First-principles data

Compound, Space group, Method, Remark, Result
L12 YAl3, Pm-3m, r2SCAN + spin-orbit coupling, "The undoped crystal's own electrons and holes change the coefficient by 10 μV/K or more up to 10²¹ per cm³ at 300 K, up to 10²¹ at 600 K and up to 10²¹ at 900 K, and the second set's often at heavier doping and lower temperature too. Those values, of which some even have their sign reversed, hang on the overlap, and on giving electrons and holes the same relaxation time. r2SCAN can close a real gap. HSE06 gives these bands no gap", intrinsic Seebeck coefficient at 300 K 0 μV K⁻¹; intrinsic Seebeck coefficient at 600 K 0 μV K⁻¹; intrinsic Seebeck coefficient at 900 K -1 μV K⁻¹
triclinic SnBSe₃, P1, r2SCAN+rVV10, -, specific heat cv at 298 K 0.298 J/(g K)
rhombohedral La₆TeO₁₂, R3̄, r2SCAN meta-GGA, -, root-mean-square displacement of La along one axis at 0 K 0.032 Å; root-mean-square displacement of Te along one axis at 0 K 0.029 Å; root-mean-square displacement of O along one axis at 0 K 0.059 Å
trigonal Sn₃As₂S₆, P3̄, HSE06 + spin-orbit coupling, -, carrier concentration n = p in the undoped material at 600 K 3.8e+16 cm⁻³; carrier concentration n = p in the undoped material at 900 K 8.5e+17 cm⁻³